Computed values

Calculations on MoCl5 adsorbed on a full inhibitor layer of butylphosphonic acid (bound by BuPO3H2 → PC4H10O3* + ½ H2; 5.2 per nm²) on bare cubic TaN(100), distorted (surface cell area 1.54 nm²) with transition-state theory on rev-vdW-DF2//r2SCAN+rVV10 (remark: not checked against measurements; each molecule is taken to wait as the bound ion; its electronic state is in doubt; the adsorbed precursor is ionized, so this holds only at about one per cell; the ideal slab's distortion is peculiar to this cell; with estimated vibrations) yield an Arrhenius activation energy of molecular desorption at 400 °C of 1.44 eV, a log10 of the first-order rate constant for molecular desorption in s⁻¹ at 250 °C of 2.9, a log10 of the first-order rate constant for molecular desorption in s⁻¹ at 400 °C of 6.1 and a log10 of the first-order rate constant for molecular desorption in s⁻¹ at 550 °C of 8.0.
With r2SCAN+rVV10, we obtain for the reaction Mo(cht)(CO)3 → Mo(cht)(CO)2* + CO* (Mo(cht)(CO)3 = tricarbonyl(cycloheptatriene)molybdenum) at a full inhibitor layer of butanethiol (bound by BuSH → C4H9S* + ½ H2; 6.1 per nm²) on clean W(110) (surface cell area 1.48 nm²) (remark: not checked against measurements; from a constrained structure, not a true saddle; its electronic state is in doubt; the inhibitors move aside, over an unknown barrier) an activation energy Ea referenced to the adsorbed state of 8.01 eV.